| Formula | Symmetry | Theory | Result |
|---|---|---|---|
| orthorhombic Rb₂KWO₃F₃ | #42 | hybrid DFT (HSE06) | computed band gap 4.94 eV |
| triclinic C₂₄H₃₀S₂Se₄ | #2 | r2SCAN+rVV10 shifted to the HSE06 gap | computed onset above band gap 0.46 eV; onset of direct absorption at 10 per μm 2.25 eV; direct absorption at 589 nm 0.83 per μm; efficiency of an ideal solar cell 0.5 μm thick by direct absorption 14.2 % |